| compound | space group | system | functional | remark | result |
|---|---|---|---|---|---|
| La2Rh3Ge | R-3m, #166 | (0001) in-plane biaxial strain of -1.5% | HSE | - | computed band gap 0.00 eV |
| CsAgBr2 | R-3m, #166 | - | GGA-PBEsol | - | lowest zone-centre optic mode frequency (negative when imaginary) 48.75 cm⁻¹; one-third of the trace of the high-frequency dielectric tensor 3.997; static refractive index n(0) averaged over directions 1.999; signed birefringence (nε − nω) -0.080 |
| AgNa2YCl6 | R3, #146 | - | r²SCAN | - | computed lowest direct band-gap energy E_dir 4.317 eV |
| GeSiCSn | Cc, #9 | - | HSE | - | mean atomic volume 17.7 Å³/atom |
| Ca6ZrSe8 | Fm-3m, #225 | - | r2SCAN+D3(BJ)-ATM | - | computed band gap 2.01 eV |
| SrMnSn | P4/nmm, #129 | - | rev-vdW-DF2+SOC | not the ground state | mean density of states in a window of roughly ±0.4 eV centred on EF 0.853 states/eV per atom; highest spin magnetic moment among all atomic sites 3.492 Bohr magnetons; largest orbital moment magnitude on any atom 0.047 Bohr magnetons |
| Mn2Co3Al | Cmmm, #65 | - | HSEsol | - | computed band gap 0.00 eV |
| MgIr4Zn2Ga | P4/mmm, #123 | - | WC | - | mean density of states in a window of roughly ±0.2 eV centred on EF 0.591 states/eV per atom |